Computed values

formula	space group	case	method	remark	result
trigonal NbLiO3	-	Pt_Nb	G0W0@r2SCAN + r2SCAN relaxation energies	spin-orbit coupling matters here, and is left out; less sure for a partly filled d or f shell; a charge may not be stable; the host's gap is unsure; not converged with the cell's size; not checked against measurements	ε(2-/-) − E_v 4.23 eV
HfO2	P4_2/nmc, tetragonal	Er_Hf	DD-RSH-CAM	set by a bond between the host's own atoms, which hardly bind the guest; this method missed its lab check; 4f levels left out	ε(-/+) − E_v 2.16 eV; E_c − ε(-/+) 5.19 eV
ordered Ga0.5Al0.5Sb	P-4m2, tetragonal	Si_i, an ordered alloy	DD-RSH-CAM	a lower state may be missing; spin-orbit coupling matters here, and is left out; this method missed its lab check	ε(0/2+) − E_v 0.69 eV; E_c − ε(0/2+) 0.47 eV
ZnGaInO4	P2/m, monoclinic	nearest-neighbor N_O–Zn_Ga pair, with its cations ordered, on the O site with 2 Ga + 2 Zn neighbours at a mean 1.99 Å, net spin 2 μB at charge 0 and 1 μB at charge -1, in a metastable form at charge -1	HSE06	one charge is never the lowest (negative U); the pair isn't bound at some charges	ε(-/0) − E_v 1.27 eV; E_c − ε(-/0) 1.75 eV
4H-SiC	-	nearest-neighbor Sc_Si–Si_C pair, in its lowest form at each charge	r2SCAN	its two charges lie on unlike sites or axes; not checked against measurements	ε(0/+) − E_v 0.39 eV; pressure dependence of the (+1/0) level above E_V, d(E_T − E_V)/dP 32 meV/GPa; ∂(E_CBM − ε(+1/0))/∂P -29 meV/GPa
rhombohedral LaAlO3	R-3c	Au on La's site	HSE06	spin-orbit coupling matters here, and is left out; less sure for a partly filled d or f shell; r2SCAN misplaces the host's 4f levels; a charge may not be stable; the host's gap may be too narrow	ε(4-/3-) − E_v 5.31 eV; E_c − ε(4-/3-) 0.16 eV
alpha-quartz SiO2	P3221	Al on Si's site next to As on Si's site, net spin 0 μB at charge 0 and 1 μB at charge -1	HSE06	one charge is never the lowest (negative U)	ε(-/0) − E_v 5.63 eV; E_c − ε(-/0) 2.20 eV
Si2CN4	Aea2	interstitial Ni	r2SCAN with HSE06 band edges	a lower state may be missing; less sure for a partly filled d or f shell; the host's gap may be too narrow	ε(0/+) − E_v 2.82 eV; E_c − ε(0/+) 2.95 eV
alpha-BeO	-	Pd_i	G0W0@r2SCAN + r2SCAN relaxation energies	a lower state may be missing; less sure for a partly filled d or f shell; the host's gap may be too narrow; not converged with the cell's size; not checked against measurements	ε(0/+) − E_v 4.92 eV; ε(2-/0) − E_v 8.33 eV
monoclinic ZrO2	-	As_O, on the 4e site with 3 Zr + 1 O neighbours at a mean 2.21 Å	r2SCAN with HSE06 band edges	an unsure finite-size correction; the host's gap may be too narrow; this method missed its lab check	ε(5+/7+) − E_v 1.04 eV; E_c − ε(5+/7+) 4.17 eV
BN	F-43m	Mn on B's site, net spin 2 μB at charge +2 and 1 μB at charge +1	HISS	this method missed its lab check	ε(+/2+) − E_v 0.40 eV; E_c − ε(+/2+) 6.25 eV
zircon-type ZrSiO4	-	B_O	HSE06	the carriers may be the host's own; a charge may not be stable; the host's gap may be too narrow	ε(3-/2-) − E_v 5.83 eV; E_c − ε(3-/2-) 0.63 eV
zinc-blende GaAs	F-43m	interstitial C, net spin 2 μB at charge 0 and 1 μB at charge -1	r2SCAN	the spin is unsure; this method missed its lab check	ε(-/0) − E_v 0.83 eV; E_c − ε(-/0) 0.13 eV
ordered In0.5Al0.5P	P-4m2, tetragonal	Ni_i	HSE06	a lower state may be missing; less sure for a partly filled d or f shell; this method missed its lab check	ε(0/+) − E_v 1.05 eV; E_c − ε(0/+) 1.22 eV
ordered In0.75Al0.25As	P-43m, cubic	Ir_In, an ordered alloy	G0W0@r2SCAN + r2SCAN+rVV10 relaxation energies	spin-orbit coupling matters here, and is left out; less sure for a partly filled d or f shell; a charge may not be stable; not converged with the cell's size; not checked against measurements	ε(+/2+) − E_v 0.26 eV
Zn4SeS3	P-43m	interstitial Au, an ordered alloy	r2SCAN with HSE06 band edges	a lower state may be missing; spin-orbit coupling matters here, and is left out; less sure for a partly filled d or f shell; the host's gap may be too narrow	ε(-/+) − E_v 2.64 eV; E_c − ε(-/+) 0.40 eV
MgO	Fm-3m	Cr on Mg's site, net spin 2 μB at charge +2 and 3 μB at charge +1	HSE06	-	ε(+/2+) − E_v 0.58 eV; E_c − ε(+/2+) 5.96 eV
β-Ga2O3	C2/m, monoclinic	nearest-neighbor Be_Ga–Zn_Ga pair, in its lowest form at each charge	r2SCAN	the pair may not be bound; its two charges lie on unlike sites or axes; not checked against measurements	ε(2-/-) − E_v 1.00 eV; pressure dependence of the (-1/-2) level above E_V, d(E_T − E_V)/dP 9 meV/GPa; ∂(E_CBM − ε(-1/-2))/∂P 36 meV/GPa
ordered Hf0.5Zr0.5O2	Pc, monoclinic	N_i, net spin 1 μB at charge +2 and 0 μB at charge +1, in a metastable form at charge +1	HISS	this method missed its lab check	ε(+/2+) − E_v 2.12 eV; E_c − ε(+/2+) 4.38 eV
rutile SnO2	P42/mnm	Sb on Sn's site next to a vacancy of Sn, in its lowest form at each charge	DD-r2SCAN	not checked against measurements	ε(3-/2-) − E_v 2.84 eV; pressure dependence of the (-2/-3) level above E_V, d(E_T − E_V)/dP 8 meV/GPa; ∂(E_CBM − ε(-2/-3))/∂P 46 meV/GPa
a vacancy of In beside an adatom of H in free-standing monolayer InSe	-	-	r2SCAN+rVV10	one charge is never the lowest in HSE06 (negative U); such values missed their lab check	ε(0/+) − E_v -0.08 eV; E_c − ε(0/+) 2.15 eV; Fermi-level position of the +1/0 charge-state transition, with the vacuum level as zero -6.35 eV
theta-Al2O3	C2/m, monoclinic	nearest-neighbor N_O–H_i pair, in its lowest form at each charge	DD-r2SCAN	the pair may not be bound; its two charges lie on unlike sites or axes; not checked against measurements	ε(2-/0) − E_v 7.08 eV; pressure dependence of the (0/-2) level above E_V, d(E_T − E_V)/dP 19 meV/GPa; ∂(E_CBM − ε(0/-2))/∂P 27 meV/GPa
ordered AlSb0.75As0.25	P-43m, cubic	Na_Al, an ordered alloy	G0W0@r2SCAN + r2SCAN+rVV10 relaxation energies	spin-orbit coupling matters here, and is left out; not converged with the cell's size; not checked against measurements	ε(2-/-) − E_v 0.74 eV
GaAl3P4	P-43m	Na on Ga's site, an ordered alloy	HSE06	-	ε(-/0) − E_v 0.62 eV; E_c − ε(-/0) 1.69 eV; ε(2-/-) − E_v 0.97 eV; E_c − ε(2-/-) 1.34 eV
interstitial Y in amorphous SiBCN containing 8% H	-	mean over cells' lowest sites	r2SCAN	not checked against measurements; the glass is a bond-switching model; the guest binds to a flaw of the glass in some cells; a charge between them is left out, as it didn't stay on the guest	ε(+/3+) − E_v 0.06 eV
MgZn7Se8	F-43m	Er on Zn's site, an ordered alloy, on the 4b site with 4 Se neighbours at a mean 2.47 Å	HSE06 + a hydrogenic model with r2SCAN's band mass	the host's gap may be too narrow; this method missed its lab check; 4f levels left out	ε(0/+) − E_v 2.47 eV; E_c − ε(0/+) 0.02 eV
C	Fd-3m, cubic	nearest-neighbor Al_C–V_C pair, net spin 2 μB at charge -1 and 1 μB at charge -2	HISS	this method missed its lab check	ε(2-/-) − E_v 3.14 eV; E_c − ε(2-/-) 2.88 eV
antiferrodistortive TiSrO3	-	Mo_Ti, net spin 2 μB at charge 0 and 3 μB at charge -1	DD-r2SCAN	depends on the cell's size; may include a distortion of the host itself	ε(-/0) − E_v 3.08 eV; E_c − ε(-/0) 0.67 eV
substrate-free 1L 2H-MoSe2 with one Zr adatom	-	-	r2SCAN+rVV10 + spin-orbit coupling	such values missed their lab check	ε(+/2+) − E_v -0.05 eV; E_c − ε(+/2+) 1.51 eV; Fermi-level position of the +2/+1 charge-state transition, with the vacuum level as zero -5.53 eV
beta-Si3N4	P6_3/m, hexagonal	nearest-neighbor Mg_Si–Si_N pair, on the N site with 3 Si neighbours at a mean 1.74 Å, net spin 1 μB at charge +2 and 0 μB at charge +1, in a metastable form at charge +1	DD-r2SCAN	it has rearranged away from the named sites	ε(+/2+) − E_v 3.82 eV; E_c − ε(+/2+) 3.13 eV
Si-I	-	nearest-neighbor S_Si–Sb_Si pair, net spin 0 μB at charge +1 and 1 μB at charge 0	DD-r2SCAN	it has rearranged away from the named sites	ε(0/+) − E_v 1.00 eV; E_c − ε(0/+) 0.14 eV
wurtzite AlN	P63mc	C on N's site next to a vacancy of Al, net spin 0 μB at charge -2 and 1 μB at charge -3, in a metastable form at charge -2	HISS	the pair isn't bound at some charges; this method missed its lab check	ε(3-/2-) − E_v 3.52 eV; E_c − ε(3-/2-) 3.10 eV